First-principles data

* F-terminated m-HfO2(-111) (18.3 F nm⁻²), top Hf atom (originally bonded to 6 F; already out on the surface, 6.3 Å from its lattice site) carrying 4 Br (the surface has 4 F fewer), 1.31 nm² supercell with the surface rebuilt: r²SCAN+rVV10 (remark: a state may be metastable; the surface has many rebuilt forms, and lower ones may exist; the surface is metastable, as it has a lower form) q_Bader(Hf) 2.42 e, combined Bader charge of the ligands -2.28 e, outward displacement of the Hf atom 0.16 angstrom, smallest bond length linking the hafnium atom to the surface 2.18 angstrom, Nb(Hf–surface), remaining 2
* HfF4 surface with (-111) orientation, top Hf atom (originally bonded to 6 F) carrying 2 Me2amd (the surface has 2 F fewer; Me2amd = N,N'-dimethylacetamidinate), surface area of 1.78 nm² per cell: r²SCAN+rVV10 q_Bader(Hf) 2.72 e, combined Bader charge of the ligands -0.99 e, outward displacement of the Hf atom 0.14 angstrom, smallest bond length linking the hafnium atom to the surface 2.17 angstrom, Nb(Hf–surface), remaining 4